Crystal, Symmetry, Case, Theory, Remark, Result
MgZn5O6, Pm, "Ag substituting for Zn (site 3 of 5), 1 in 10", DFT (r2SCAN), -, net spin magnetic moment per cell 1 μ_B; largest on-site spin moment 0.295 μ_B
Co8Pd, I4/mmm, "neutral Pd antisite on the Co site (next to 11 Co and 1 Pd), supercell of 27 atoms", DFT (PBEsol), doubtful, net spin magnetic moment per cell 39.34 μ_B
Ba2BiTaO6, R-3, "Be substituting for Bi, 1 in 4", DFT (PBEsol), doubtful, net spin magnetic moment per cell 0.392 μ_B; largest on-site spin moment 0.020 μ_B
3R-molybdenum disulfide, -, "Ge substituting for Mo, 1 out of 16", r2SCAN+D3(BJ), "doubtful: the moment doesn't fit the electron count, so bands are partly filled on this k-mesh", net spin magnetic moment per cell 1.75 μ_B; largest on-site spin moment 0.201 μ_B
Sr3V2O8 (strontium orthovanadate), R-3m, "H substituting for O (2-fold site), 1 out of 16", r2SCAN+rVV10, -, net spin magnetic moment per cell 1 μ_B; largest on-site spin moment 0.671 μ_B
CaTi2O4-type magnesium aluminate, -, "P substituting for O (next to 2 Al and 2 Mg), 1 out of 40", DFT (r2SCAN), -, net spin magnetic moment per cell 1 μ_B; largest on-site spin moment 0.409 μ_B
ZrMoO5, C2/c, "H substituting for O (site 2 of 3), 1 in 20", DFT (r2SCAN), -, net spin magnetic moment per cell 1 μ_B
Rb6HgS4, P63mc, "N substituting for S (8-fold site), 1 out of 16", DFT (PBEsol), -, net spin magnetic moment per cell 1 μ_B; largest on-site spin moment 0.737 μ_B